DFT results

Compound & Space group & Theory & Calculated minimum direct band gap [eV] \\
\hline
potassium uranium sulfide (KUS$_3$) & Pm$\bar{3}$m, No. 221 & HSE06 hybrid DFT & 1.60 \\
sodium uranium tantalum nitride (Na$_3$U$_3$TaN$_8$) & R$\bar{3}$m, No. 166 & HSE06 hybrid DFT & 2.24 \\